Computed values

Calculations on Ag6ZnSi (#25) with PBE yield an incompressibility of 92 GPa.

Calculations on SnGe (#216) with GFN1-xTB (tight binding) yield an incompressibility of 65 GPa.

With MACE-MPA-0 (machine-learned potential), we obtain for Fe2Pd (#139) an incompressibility of 144 GPa.

Calculations on tin (#225) with PBE+rVV10L yield an incompressibility of 50 GPa. When Sn (I41/amd) is measured, the bulk modulus is 58 GPa (polycrystal, 293 K).

With PET-OMat-S (machine-learned potential), we obtain for Ge5SiN8 (#82) an incompressibility of 193 GPa.

With SevenNet-0 (machine-learned potential), we obtain for YSc7N8 (Cmmm) an incompressibility of 196 GPa.

With optB88-vdW, we obtain for GeSnN2 (#166) an incompressibility of 128 GPa.

Calculations on InBNP (#156) (at 5 GPa) with PET-OMAD-S+D3(BJ) (machine-learned potential) yield an incompressibility of 163 GPa.

Calculations on lithium aluminum selenide (#166) with optB88-vdW yield an incompressibility of 51 GPa.

With PBEsol, we obtain for rock-salt tin monophosphide an incompressibility of 84 GPa.

Calculations on ThCu2H2 (P6/mmm) with PBEsol yield an incompressibility of 128 GPa.

Calculations on CaOsO2S (P4/mmm) with MACE-MPA-0 (machine-learned potential) (remark: doubtful: it relaxed to a cell whose proportions differ from the given one's by over 8%) yield an incompressibility of 147 GPa.

With vdW-DF-cx, we obtain for Mg2PCl (#160) an incompressibility of 30 GPa.

With PBEsol, we obtain for L12-ordered CuPt3 an incompressibility of 255 GPa.

With PET-OMat-S (machine-learned potential), we obtain for RhNi4 (#166) an incompressibility of 209 GPa.

Calculations on hafnium germanate (#47) with PBE yield an incompressibility of 199 GPa. When HfGeO4 (I41/a) is measured, the bulk modulus is 242 GPa.

Calculations on copper (#225) with PET-OMat-S (machine-learned potential) yield an incompressibility of 145 GPa. When Cu (Fm-3m) is measured, the bulk modulus is 137 GPa (fcc).

Calculations on Mg3NCl3 (#221) with PET-OMat-S (machine-learned potential) yield an incompressibility of 69 GPa.

With MACE-MPA-0 (machine-learned potential), we obtain for MoCoAl10 (#148) an incompressibility of 119 GPa.

Calculations on HfZr2N3 (#187) with PET-OMAD-S (machine-learned potential) yield an incompressibility of 232 GPa.

Calculations on indium monotelluride-II with PBE yield an incompressibility of 40 GPa. Measurements on it find a bulk modulus of 69.7 GPa (6-coordinate).

With MACE-MPA-0 (machine-learned potential), we obtain for La2ScGaO6 (#225) an incompressibility of 175 GPa.

With PET-OMat-S (machine-learned potential), we obtain for V2STe2 (P-6m2) an incompressibility of 34 GPa.

Calculations on PbCdI4 (#156) with LDA yield an incompressibility of 18 GPa.